According to r²SCAN+rVV10, Ir/Ag(100), single adatom at a close-packed step (remark: this method missed its lab check on barriers; the adatom is metastable, as it's lower once it enters or rearranges the surface) has a hopping barrier on the upper terrace of 1.035 eV, a hopping barrier along the step's foot of 0.622 eV, a barrier for descending the step by a hop, from its upper edge of 1.365 eV, a Ehrlich-Schwoebel barrier by a hop (descent saddle less terrace saddle) of 0.365 eV, a barrier for descending the step by exchange, from its upper edge of 0.262 eV and a Ehrlich-Schwoebel barrier by exchange (descent saddle less terrace saddle) of -0.739 eV.